Computed values

compound  symmetry  case  functional  calculated band gap [eV]  experiment
Al2PAs  Cm  -1.6% biaxial strain in the (001) plane  GGA-PBE  1.38  -
cubic AlLaO3  -  +4.5% biaxial strain in the (111) plane, other dimensions held  GW (G0W0 from PBE)  4.36  unstrained AlLaO3 (amorphous): band gap 5.6 eV
Sn5MgO6  P4mm  -1.5% biaxial strain in the (001) plane  HSE06@PBE  0.91  -
Sn5Ge11  Pmm2  +1.5% biaxial strain in the (010) plane  r²SCAN  0.00  -